Simulation summary

amorphous InGaZnO4 of low density (4.75 g/cm³), O atom (bonded to 1 In, 1 Ga and 1 Zn; 3.27 Å from the defect) at an O vacancy (charge +2; the missing O was bonded to 1 In and 2 Ga; nearest metals In at 2.0 Å, Ga at 2.7 Å, Ga at 3.0 Å, Ga at 3.2 Å and Ga at 3.7 Å) by DFT-r2SCAN (remark: such values missed their lab check; a learned potential made the glass; includes a lasting rearrangement of the glass) -> quadrupole coupling C_Q of ¹⁷O 5.23 MHz, field-gradient asymmetry η 0.65